Computed values

r²SCAN-L run on Ag2CdBr2I2 [P1] finished: volume = 35.0 Å³/atom
r²SCAN run on tetragonal NiGaSe₂ [P4̄m2, no. 115], under 3 GPa finished: volume = 20.1 Å³/atom